gaseous InMe2(OH2), name: aquadimethylindium; PBE0-D3(BJ)//ωB97X-D3(BJ) (remark: not checked against measurements); vertical IP 6.40 eV; AIE 5.14 eV; vertical electron affinity (VEA) 0.49 eV; adiabatic electron affinity (anion is a weakly bound complex of fragments) 1.33 eV; vertical detachment energy of the anion (weakly bound fragments) 1.81 eV
gaseous WCl5(NHMe2), name: pentachloro(dimethylamine)tungsten; PBE0-D3(BJ)//ωB97X-D3(BJ) (remark: not checked against measurements); vertical IP 8.07 eV; AIE 7.92 eV; vertical electron affinity (VEA) 2.82 eV; adiabatic electron affinity (EA_a) 3.08 eV; anion vertical detachment energy 3.28 eV
gaseous SCl, name: sulfur monochloride; ωB97M-V//ωB97X-D3(BJ) (remark: not checked against measurements); vertical IP 9.70 eV; vertical electron affinity (VEA) 2.31 eV; anion vertical detachment energy 2.60 eV
gaseous AlMe3(CO), name: carbonyltrimethylaluminium; CCSD(T)//ωB97X-D3(BJ) (remark: not checked against measurements); vertical IP 9.61 eV; AIE 8.64 eV; adiabatic electron affinity (EA_a) 0.51 eV; anion vertical detachment energy 1.43 eV
gaseous Rh(NO), name: nitrosylrhodium; CCSD(T)//ωB97X-D3(BJ) (remark: not checked against measurements); vertical IP 8.28 eV; adiabatic electron affinity (EA_a) 0.97 eV; anion vertical detachment energy 1.04 eV
gaseous GeMe2(NMe2), name: (dimethylamido)dimethylgermanium; PBE0-D3(BJ)//ωB97X-D3(BJ) (remark: not checked against measurements); vertical IP 6.61 eV; AIE 5.70 eV; vertical electron affinity (VEA) 0.49 eV; adiabatic electron affinity (EA_a) 1.18 eV; anion vertical detachment energy 1.98 eV
gaseous SiMeI, name: iodo(methyl)silicon; PBE0-D3(BJ)//ωB97X-D3(BJ) (remark: not checked against measurements); vertical IP 8.47 eV; AIE 8.11 eV; vertical electron affinity (VEA) 1.09 eV; adiabatic electron affinity (EA_a) 1.29 eV; anion vertical detachment energy 1.39 eV
gaseous Sn(NHMe)(NEtMe), name: (ethylmethylamido)(methylamido)tin; ωB97M-V//ωB97X-D3(BJ) (remark: not checked against measurements); vertical IP 7.66 eV; AIE 7.15 eV; adiabatic electron affinity (EA_a) 0.28 eV; anion vertical detachment energy 0.67 eV